compound & case & method & remark & binding energy (positive if bound) relative to interstitial H 5.3 Å into the amorphous SiO2 (Fermi level at the VBM of Si) [eV] & binding energy (positive if bound) relative to interstitial H 5.3 Å into the amorphous SiO2 (Fermi level at mid-gap of Si) [eV] & binding energy (positive if bound) relative to interstitial H 5.3 Å into the amorphous SiO2 (Fermi level at the CBM of Si) [eV] \\
\hline
Si dangling bond (backed by three O) with added H near the interface of nitrided SiO2 on Si(110) & distance from interface 1 into the amorphous SiO$_{2}$: 6.1 Å & r2SCAN & one site in one model; a lower structure may be missing; the same calculation in HSE06 missed its lab check & 2.74 & 3.20 & 3.08 \\